Simulation summary

| Crystal | Symmetry | Case | Functional | Remark | Result |
|---|---|---|---|---|---|
| the reaction CH3CH(CH3)OH* → CH3CH(CH2)OH* + H* on Ru(0001) precovered with 1.9 chd per nm² | - | 1.59 nm² cell, chd: 1,3-cyclohexadiene | optB88-vdW//rev-vdW-DF2 | the same calculation in rev-vdW-DF2 missed its lab check on clean surfaces' barriers; any barrier to entering the layer is left out | saddle-point energy with respect to the gaseous reactant -0.04 eV |
| clean (10-10) surface of GaN | - | O atom (in O4Ru; bonded to Ru, and to N of the surface) of reacted RuO4 (split into O3Ru (on Ga and N) and O (on Ga)), coverage 1.01 per nm² | r²SCAN+rVV10 | other products may be lower | oxygen–ruthenium bond length 1.89 Å; d(O–N_surf) 1.45 Å; height above the topmost non-hydrogen atom of the adsorbate-free surface 1.1 Å |
| reaction Ir(EtCp)(chd)* → Ir(cyclo[C(CHCH3)CHCHCHCH])(chd)* + H* on Ir(211) precovered with 7.7 NH per nm² | - | 1.82 nm² cell, chd: 1,3-cyclohexadiene | rev-vdW-DF2 | this method missed its lab check on clean surfaces' barriers; an adsorbate's ring lies on the surface, and has nearly left its metal | activation barrier relative to the adsorbed reactant 1.02 eV |
| 2H-AlN | - | complex of a Ga-on-Al substitution and a missing Al atom, charge -2, spin 1/2, about Cs symmetry, nucleus: N with 4 Al at 1.89 to 1.90 Å, 2.89 Å from the atom with the most spin, mean of 2 alike | hybrid DFT (HSE06) | - | isotropic hyperfine parameter A$_{iso}$ of ¹⁴N 3.88 MHz; nitrogen-14 anisotropic hyperfine parameter (A∥ − a)/2 2.06 MHz; ¹⁴N NQCC -0.07 MHz; ∫(ρ↑ − ρ↓) dV over the atom's Voronoi cell 0.034 electrons; s-orbital spin population in the atom's PAW sphere 0.002 electrons; PAW-sphere p spin population of the atom 0.026 electrons |
| single Cr atom adsorbed at the B step edge (triangular microfacet) of Au(111) | - | - | r²SCAN+rVV10 | - | step attachment energy at the ascending step edge, relative to the terrace (negative if bound to the step) -0.731 eV |
| In-Ga-Zn oxide (amorphous, 3:2:1 metal atomic ratio) | - | O atom (neighbours Ga at 1.83 Å (which has 3 O), Ga at 1.88 Å (4 O), Zn at 2.01 Å (4 O); 1.74 Å from the defect) at an O vacancy (charge 0; the missing O was bonded to 1 In, 1 Ga and 1 Zn; nearest metals Zn at 2.1 Å, In at 2.3 Å, Ga at 2.5 Å, Ga at 2.6 Å and Zn at 3.2 Å) | DFT (r2SCAN) | such values missed their lab check; a learned potential made the glass | C_Q(¹⁷O) 4.52 MHz; quadrupolar asymmetry 0.33 |
| reaction Ni(CH2CHCH2)(Cp)* → Ni(CH2CHCH2)* + (Cp)* on Si-terminated NiSi2(111) precovered with 15.6 Ni per nm² | - | 1.15 nm² cell | rev-vdW-DF2 | this method missed its lab check on clean surfaces' barriers; close to its periodic image, so may depend on the cell's size | activation barrier relative to the adsorbed reactant 0.16 eV; saddle-point energy with respect to the gaseous reactant -2.31 eV |
| cell of 16 SrO formula units in the NaCl structure with 4 Ba substituting for Sr | - | one quasi-random cell, stress-free, space group P1 | r²SCAN+rVV10 | not checked against measurements | effective number of neighbours coordinating strontium 6; largest deviation of Sr from its ideal lattice site 0.07 Å; largest deviation of O from its ideal lattice site 0.16 Å |
| rutile SnO$_{2}$ | P4$_{2}$/mnm, No. 136 | complex of an Al-on-Sn substitution and a Ta-on-Sn substitution, in its lowest form at each charge | hybrid DFT (HSE06) | the supercell may bias an open shell's anisotropy; not checked against measurements | thermodynamic transition level ε(+1/0) relative to the valence band maximum at a hydrostatic volumetric strain of -1.5% 0.366 eV; thermodynamic transition level ε(+1/0) relative to the valence band maximum at a hydrostatic volumetric strain of +1.5% 0.410 eV; defect level E(+1/0) − E$_{v}$, (001) biaxial strain of -2% 0.363 eV; defect level E(+1/0) − E$_{v}$, (001) biaxial strain of +2% 0.424 eV; ε(+1/0) − E$_{VBM}$ under [100] uniaxial stress at -1% strain 0.388 eV; ε(+1/0) − E$_{VBM}$ under [100] uniaxial stress at +1% strain 0.393 eV |
| Si$_{0.5}$Ge$_{0.5}$(100) with OH bonded to each dimer's Si and H bonded to its Ge, alternating from side to side along the dimer row | - | band of the Si-O stretch of OH bonded to Si (mixed with the bend of OH bonded to Si; motion of the slab's own bonds; the higher in wavenumber of 2 such; 3 modes per cell), 1.2 nm² cell | rev-vdW-DF2 | one random arrangement of the alloy | average length of the stretching bonds 1.677 Å |
| rearranged form of bare monoclinic HfO2(001), then modified (O replaced by 2 F: 0.9 per nm²) | - | recoil ejection of HfF from the surface, kick along the outward normal to the group HfF as a whole with ligands that it shared with its neighbours, which has 6 Hf-O and 1 F-Hf bonds to the surface and whose Hf lies 1.42 Å below the highest atom, 1.06 nm² cell at 0 K | RPBE on r²SCAN geometries | not checked against measurements | energy cost of removing a neutral HfF group with both fragment and surface held rigid 20.46 eV |
| aqueous [Sc(C2H5O7P2)(H2O)4] | - | pentagonal bipyramidal, singlet, ligand bound by 3 phosphoryl O, protonated at alcohol O and phosphoryl O; ligand, in any protonation state: 1-hydroxyethane-1,1-diphosphonate | B3LYP-D4/C-PCM with no outer waters | - | highest normal-mode frequency (harmonic) 3839 cm⁻¹ |
| In-Ga-Zn oxide (amorphous, 1:4:1 metal atomic ratio) | - | O atom (bonded to 2 In and 2 Ga at 1.87 to 2.33 Å), defect-free, quenched sample 5 | r²SCAN with semicore states | such values missed their lab check; a learned potential made the glass | C_Q(¹⁷O) -2.77 MHz |
| pristine (0001) facet of β-phase Si$_{3}$N$_{4}$ | - | Zr atom (bonded to 3 N and C, and to 3 N of the surface) of intact adsorbed ZrCp(NMe2)3, coverage 0.67 per nm² | r²SCAN ΔSCF on r²SCAN+rVV10 geometries | its lab check passed, but had no case like this; the surface is metastable, as it has a lower form; partly dissociated, with a bond stretched by over 18%; its calibration, in a metal, may not carry over; less sure, as electrons probably drifted into a level that the hole pulls down; less sure for a transition metal in a compound | Zr 3d5/2 binding energy (referenced to the vacuum level of the adsorbate-free surface, calibrated to one measured line) 187.16 eV |
| hafnon (HfSiO$_{4}$) | - | complex of a F-on-O substitution and a Si-on-Hf antisite, in its lowest form at each charge | hybrid DFT (HSE06) | the supercell may bias an open shell's anisotropy; not checked against measurements | lowest principal value of the force dipole tensor at defect charge q = 0 (positive when it dilates the crystal) -1.1 eV; intermediate principal elastic dipole component, charge 0 (sign convention: positive = expansive) 6.4 eV; maximum eigenvalue of the elastic dipole tensor P$_{ij}$ for q = 0 (positive = expansive) 6.9 eV |
| AlAu | P2$_{1}$/m, No. 11 | rearranged defect that replaces one Al with Cl, cell with β = 92° | DFT (r2SCAN) | another form has nearly the same energy | Cl offset from the closest perfect-lattice Au site 0.99 Å |
| alpha-quartz SiO$_{2}$ | P3$_{2}$21, No. 154 | complex of a C-on-Si substitution and a Zr-on-Si substitution, charge +1, spin 1/2, about C1 symmetry, nucleus: O with 1 C at 1.30 Å and 1 Si at 1.69 Å, 2.74 Å from the atom with the most spin | hybrid DFT (HSE06) | - | PAW-sphere p spin population of the atom 0.009 electrons |
| the reaction cyclo[C(CHCH)CCCHCH]* → CHCHCCHCHCC* on Al-terminated NiAl(100) | - | - | harmonic transition-state theory on optB88-vdW//rev-vdW-DF2 | the same calculation in rev-vdW-DF2 missed its lab check on barriers | log₁₀ of the forward rate constant k$_{f}$ (s⁻¹) at 200 °C -6.1; log₁₀ of the forward rate constant k$_{f}$ (s⁻¹) at 300 °C -2.8; log₁₀ of the forward rate constant k$_{f}$ (s⁻¹) at 400 °C -0.4; log10(k$_{rev}$/s⁻¹) at 300 °C 0.3 |
| GaInZnO$_{4}$ | R3m, No. 160 | Gd-on-In substitution, ordered model, neutral, 1e20 defects/cm³ | HSE06 (partly with r²SCAN force constants) + T-matrix and Boltzmann transport | the same calculation in r2SCAN missed its lab check; the real, disordered material conducts heat much less well | ⟨τ$_{ph}$-def⁻¹⟩ at 0.5 THz 0.0042 ns⁻¹; ⟨τ$_{ph}$-def⁻¹⟩ at 1 THz 0.073 ns⁻¹; ⟨τ$_{ph}$-def⁻¹⟩ at 1.5 THz 0.55 ns⁻¹; ⟨τ$_{ph}$-def⁻¹⟩ at 2 THz 29 ns⁻¹; ⟨τ$_{ph}$-def⁻¹⟩ at 3 THz 23 ns⁻¹; ⟨τ$_{ph}$-def⁻¹⟩ at 4 THz 40 ns⁻¹ |
| a shorted capacitor of polar (Pca21) Hf0.5Zr0.5O2 (001) between Ni(001) electrodes | - | 8 cation planes thick, ordered alloy, fcc Ni strained to fit the film, abrupt single-domain model, polarization counted from cubic fluorite | RPBE on r²SCAN+rVV10 geometries | the same calculation in r2SCAN+rVV10 missed its lab check; includes any change in the interface's bonding | Φ$_{n}$(P away from electrode) − Φ$_{n}$(P toward electrode) -0.45 eV |
| Be diffusion along the coincidence interface of Rh(111) with Ti-terminated TiN(111) | - | matched at 16:13 surface cells, rotated by 13.9°, TiN strained by -0.4% and -0.4% | DFT (PBEsol) | the same calculation in r2SCAN missed its lab check; an idealized interface; metastable, as the host can rebuild around the defect | activation energy difference relative to bulk diffusion, along the easiest direction -0.52 eV; activation energy of the triple product sδD_gb minus that of bulk diffusion (easiest direction) -0.61 eV |
| C-type Y$_{2}$O$_{3}$ | - | complex of an Al-on-Y substitution and a Si-on-Y substitution, charge 0, spin 1/2, on the Y site with 6 O at a mean 2.28 Å and the Y site with 6 O at a mean 2.28 Å, about C1 symmetry, nucleus: Al with 5 O at 1.84 to 2.08 Å, part of the defect, 5.55 Å from the atom with the most spin | r²SCAN on HSE06 geometries | this charge is never the stable one | ∫(ρ↑ − ρ↓) dV over the atom's Voronoi cell 0.001 electrons |
| gaseous RuI4 | - | name: ruthenium tetraiodide | binary-encounter-Bethe (BEB) theory on G0W0 levels//ωB97X-D3(BJ) | not checked against measurements | total ionisation cross section σ$_{ion}$ for 70 eV electrons 27.8 Å²; total ionisation cross section σ$_{ion}$ for 100 eV electrons 25.6 Å²; total ionisation cross section σ$_{ion}$ for 200 eV electrons 18.9 Å²; total ionisation cross section σ$_{ion}$ for 500 eV electrons 10.5 Å²; total ionisation cross section σ$_{ion}$ for 1000 eV electrons 6.24 Å² |
| the reaction CH3CH2CH2CH* → CH3CH2CH2C* + H* on Co/Si-terminated CoSi2(110) | - | - | RPBE//rev-vdW-DF2 | - | activation barrier relative to the adsorbed reactant 1.38 eV |
| Al$_{3}$Ru$_{2}$ | I4/mmm, No. 139 | freestanding [100]-oriented nanowire, 0.92 nm in diameter,, 15 atoms per repeat, as Al9Ru6 | RPBE on rescaled r²SCAN geometries | - | density of states at the Fermi level 0.463 states/(eV atom) |
| aniline adsorbed on hydroxylated monoclinic ZrO2(001), with 7.5 bridging OH per nm² | - | coverage 0.93 per nm², intact | ωB97M-V//r²SCAN+rVV10 | not checked against measurements | binding energy to the surface (negative if bound) -1.27 eV |
| bare Cu2O(111) | - | C atom (in C6H16NSi; bonded to 3 H and C; one of 4 alike) of reacted SiH3(NiPr2) (split into C6H16NSi (on Cu and O) and H (on Cu)), coverage 0.81 per nm² | PBEsol ΔSCF on r²SCAN+rVV10 geometries | its lab check passed, but had no case like this; another termination may be more stable; the surface is metastable, as it has a lower form; includes a rearrangement of the slab; other products may be lower | C 1s binding energy (referenced to the vacuum level of the adsorbate-free surface, calibrated to one measured line) 290.03 eV |
| 4H-SiC(0001):OH (all top Si atoms singly terminated) | - | C atom (bonded to 3 H and Al; one of 3 alike) of intact adsorbed AlMe3, coverage 1.02 per nm² | r²SCAN ΔSCF on r²SCAN+rVV10 geometries | its lab check passed, but had no case like this; an idealized termination | C 1s binding energy (referenced to the vacuum level of the adsorbate-free surface, calibrated to one measured line) 287.59 eV; C 1s BE shift from the substrate signal -0.06 eV; initial-state contribution to the C 1s core-level shift relative to the substrate peak -1.79 eV; core-hole screening contribution to the C 1s BE shift relative to the substrate signal 1.73 eV |
| beta-Ga2O3 | C2/m | interstitial P, charge +5 | DFT (r2SCAN) | rough, as a distortion around the defect is nearly unstable | on-site IFC of P (softest axis) 55.5 eV/Å²; intermediate principal on-site spring constant k$_{mid}$ of phosphorus 58.2 eV/Å²; on-site spring constant k$_{max}$ of phosphorus in the direction of greatest stiffness 64.8 eV/Å² |
| SnZn$_{2}$O$_{4}$ | P4$_{1}$22, No. 91 | As interstitial defect | hybrid DFT (HSE06) | - | minimum As–O interatomic distance in charge state +3 1.75 Å; minimum As–O interatomic distance in charge state +1 1.84 Å |
| the gas-phase reaction MoCp2 + SiH3NHSiH3 → MoH(N(SiH3)2)Cp2 | - | second reactant: a molecular model of an imide bridge; surface modeled: silicon nitride | PW6B95-D3(BJ)//ωB97X-D3(BJ) | not checked against measurements | enthalpy change from reactants to products at 298 K -114.3 kJ mol⁻¹ |
| amorphous phase of TiO$_{2}$ | - | reaction Ti-O + CH3OH → Ti-OCH3 + H-O of one molecule with one Ti-O bond, at one 1.84 Å bond picked for a low transition state, with the attacked Ti bonded to 6 O, and the leaving O to 2 Ti at an angle of 101° to the bond | r²SCAN on r²SCAN+rVV10 geometries | barely checked against measurements; a learned potential made the glass; other bonds change too; probably about 0.2 eV too low, to judge by coupled cluster on molecules; the search is unsure in glasses with a metal; includes a lasting rearrangement of the glass | E(TS) − E(free molecule) − E(empty glass) 0.73 eV |